Calculated properties

| formula | theory | specific interfacial energy [J/m2] |
|---|---|---|
| NbGe2 in contact with CdSe(10-10) | DFT-r2SCAN | 1.15 |
| Mo3S4 on Si(001) | DFT-r2SCAN | 0.87 |
| Hf3Rh5 on Ga2AsSb(110) | DFT-r2SCAN | 0.60 |
| YS in contact with 6H-SiC(000-1) | DFT-r2SCAN | 1.42 |
| ZrRh3 in contact with ZnO(10-10) | DFT-r2SCAN | 0.30 |
| Lu3Si5 on AlSb(001) | DFT-r2SCAN | 0.55 |
| Tl in contact with AlGaAs2(001) | DFT-r2SCAN | 0.69 |
| Ni3Al on ZnO(0001) | DFT-r2SCAN | 1.26 |
| Bi in contact with GaN(000-1) | DFT-r2SCAN | 1.35 |
| TaC in contact with AlGaN2(0001) | DFT-r2SCAN | -0.28 |
| HfSi in contact with Si(111), with interfacial Mg | DFT-r2SCAN | 1.00 |
| WC in contact with H-terminated diamond(110) | DFT-r2SCAN | 3.08 |
| V on Ge(001) | DFT-r2SCAN | 0.31 |
| Pt3Si on CdSe(000-1) | DFT-r2SCAN | 0.99 |
| LaIr5 on 6H-SiC(000-1) | DFT-r2SCAN | -0.42 |
| Nb2AlC in contact with O-terminated diamond(100) | DFT-r2SCAN | -4.47 |